Calculated properties

* AlCuMnPt, (110) surface slab, film thickness ~11 Å: r2SCAN meta-GGA work function φ 4.6 eV
* tellurium in P3121, indium on a lattice site, on 1 of 27 sublattice sites: PBEsol+D3(BJ) calculated ε(lowest unoccupied) − ε(highest occupied) 0.000 eV
* Mg2P2Sr(11-20) in P-3m1, 8.6 Å thick layer: mBEEF E_vac − E_VBM 4.6 eV
* Al6CuRu7 in P4/mmm, cadmium-for-aluminum substitution (site 1 of 3), with 8.33% cadmium: HISS electronic density of states near the Fermi level (within about 0.4 eV) 0.614 states/eV per atom
* beta-B4FeO7: vdW-DF2 calculated maximum gap around the Fermi energy 0.739 eV, calculated ε(lowest unoccupied) − ε(highest occupied) 0.000 eV
* MgO8Ti4(001) in F-43m, 4.2 Å thick layer: HSE06 hybrid DFT electronic density of states near the Fermi level (within about 0.2 eV) 0.105 states/eV per atom
* GePtSc(001) in Pnma, 3.7 Å thick layer: r2SCAN meta-GGA avg. NN distance r_NN 2.617 Å, film thickness measured between the outermost atomic centers 2.306 Å, shortest interatomic distance 2.533 Å
* FeSb5Zr10 in C2, titanium-for-zirconium substitution (6-fold site), on 1 of 20 sublattice sites: r2SCAN meta-GGA (remark: doubtful: it includes the strain energy of another functional's geometry) energy of substitution 0.1 eV
* Ba2NbO6Sn in Fm-3m: SevenNet-0 (machine-learned potential) incompressibility 70 GPa
* RbScTe2 in R-3m, (11-20) surface, 6.4 Å film: r2SCAN meta-GGA E_vac − E_VBM 4.2 eV
* F2Hg3S2 in I213, oxygen-for-fluorine substitution, with 25% oxygen: HSE06 hybrid DFT net spin magnetisation per cell 1 Bohr magnetons, largest single-site spin moment (m_max) 0.708 Bohr magnetons
* Mo9W(110) in P4/mmm, 8.9 Å thick layer: HSE12 calculated bandgap energy 0.0 eV
* Cr4ScTa in F-43m, neutral vacant scandium site, supercell of 24 atoms: PBEsol+DMFT largest persistent d-electron local moment in the paramagnet 0.211 Bohr magnetons, largest equal-time local magnetic moment of any d shell 2.047 Bohr magnetons
* BaNbO6Rh(11-20) in P312, 7.9 Å thick layer: PBEsol+DMFT (remark: doubtful: differences from other cells or methods may come from unequal k-meshes, smearings or other settings) largest persistent d-electron local moment in the paramagnet 0.134 Bohr magnetons, largest equal-time local magnetic moment of any d shell 1.340 Bohr magnetons, quasi-particle mass in units of the bare band mass 1.006
* YRh2Sn in P63/mmc, In substituting for Sn, 1 in 8: HSE12 electronic density of states near the Fermi level (within about 0.4 eV) 0.447 states/eV per atom
* BaPdAuGe2 in Cmme, K substituting for Ba, 1 in 6: r2SCAN meta-GGA a 6.432 Å, unit-cell edge length b 6.474 Å, c-axis lattice parameter 10.41 Å, avg. dopant–NN distance (18 neighbors) 3.503 Å, relative variation of the volume per atom -0.662 %
* MnRuFeAl in R3m, neutral Mn-on-Al antisite, 32-atom cell: DFT (PBEsol) mean radial shift ⟨Δr⟩ of the defect's first neighbours (negative if inward) -0.023 Å, largest displacement magnitude among host-lattice atoms 0.057 Å
* VW2(001) in I4/mmm, 9.2 Å thick layer: DFT (PBEsol) electronic density of states near the Fermi level (within about 0.2 eV) 1.542 states/eV per atom
* AgIn, (100) surface slab, approximately 13 Å thick, indexed in the ordered unit cell, with Sn on the outermost In sites: DFT (PBEsol) avg. NN distance r_NN 2.789 Å, out-of-plane distance between the outermost atoms 11.15 Å, substituent–host nearest-neighbor distance in the film 2.802 Å
* Zn8SSe4Te3 in Pm, neutral Zn vacancy (site 6 of 8), 32-atom cell: HSE06 hybrid DFT (remark: doubtful: the run may have ended in a false, metastable or unconverged electronic or spin state) calculated maximum gap around the Fermi energy 1.938 eV, calculated ε(lowest unoccupied) − ε(highest occupied) 0.000 eV
* AlBaSnZn2(100) in I4mm, 9.2 Å thick layer: DFT (PBEsol) work function φ 3.6 eV
* Cu2Sb-type MnAlGe in P4/nmm, Pd substituting for Mn, 1 in 8: HSE06 hybrid DFT (remark: doubtful: it includes the strain energy of another functional's geometry) energy of substitution -1.6 eV
* tetragonal spinel O4V2Zn, cadmium-for-zinc substitution, on 1 of 4 sublattice sites: r²SCAN+D3(BJ)-ATM (remark: not the ground state) electronic density of states near the Fermi level (within about 0.4 eV) 0.396 states/eV per atom, spin polarisation in the vicinity of the Fermi level 99.92 %, net spin magnetisation per cell 16 Bohr magnetons, largest single-site spin moment (m_max) 1.665 Bohr magnetons
* Mg4Zn2S4TeSe in Cm: vdW-DF2 E_f -1.4 eV/atom
* SrZn2 in P63/mmc: HSEsol calculated bandgap energy 0.0 eV
* Ge2O6Zr in C2/c: r²SCAN+D3(BJ) calculated maximum gap around the Fermi energy 4.836 eV, calculated ε(lowest unoccupied) − ε(highest occupied) 4.836 eV
* GaNb5Sb2 in C2/c, silicon-for-gallium substitution, on 1 of 4 sublattice sites: r2SCAN meta-GGA electronic density of states near the Fermi level (within about 0.4 eV) 0.544 states/eV per atom
* Br4Cl2TiTl2(001) in C2/m, 11.7 Å thick layer: r2SCAN meta-GGA electron affinity 5.0 eV
* FGT in P63/mmc, free-standing 2D crystal, 1 layer thick: rVV10 cleavage energy 0.5 J/m2
* Cs2S4SrZn2(010) in C2/m, 8.1 Å thick layer: r2SCAN meta-GGA E_vac − E_VBM 4.3 eV
* CaLaN4 in C2, neutral La vacancy, 24-atom cell, from the pure elements: PET-OMat-S (machine-learned potential) defect formation enthalpy ΔH_f 3.7 eV
* Ag2CdGeS4 in Pmn21: DFT (PBEsol) median optical transition energy 4.818 eV